In2Po5 (No. 12) by r2SCAN+rVV10 => principal EFG component Vzz at the In site -6.45 ×10²¹ V/m², asymmetry parameter of the electric field gradient at In 0.14, abs(CQ) for In 120 MHz, max. NQR freq. (In) 20.0 MHz
FeCrCaC2 (No. 119) by r2SCAN => shortest Cr–C bond length 1.95 Å, shortest Fe–C bond length 1.95 Å, shortest Ca–C bond length 2.99 Å